Simulation summary

crystal; case; theory; remark; decadic logarithm of the uptake rate ratio r(Ru(0001))/r(Ta2O5) at 150 °C; decadic logarithm of the uptake rate ratio r(Ru(0001))/r(Ta2O5) at 250 °C; decadic logarithm of the uptake rate ratio r(Ru(0001))/r(Ta2O5) at 350 °C
bare Ru(0001) versus amorphous Ta2O5 with 4.7 OH per nm²; initial uptake of bis(acetylacetonato)dicarbonylruthenium with no inhibitor, precursor at 10 Pa; transition-state theory on rev-vdW-DF2//r2SCAN+rVV10 (no better than guessing on published processes); "this method missed its lab check on sticking probabilities; first steps on ideal surfaces, not a film's selectivity; one patch of a glass that a learned potential made; the slab has a lower form; this approach missed its lab check on selectivity; uptake on Ru(0001) may be too high; uptake on Ta2O5 may be too low"; 7.7; 7.8; 7.8